monoclinic IrPtS2Te2 (space group Cm), (001) biaxial strain, ε = +0.75%; LDA; DOS within ~0.2 eV of EF 0.284 states/eV per atom; energy relative to the unstrained structure 0.873 meV atom⁻¹; avg. in-plane stress (+ = tension) 0.879 GPa
HfWSe2Te2, isolated sheet; r²SCAN+rVV10; DOS within ~0.2 eV of EF 0.566 states/eV per atom
hexagonal rhenium tungsten sulfide ReWS4 (space group P-6m2); LDA; DOS within ~0.2 eV of EF 0.586 states/eV per atom
orthorhombic sodium copper indium sulfide NaCuInS3 (space group Imm2); r2SCAN; DOS within ~0.2 eV of EF 0.360 states/eV per atom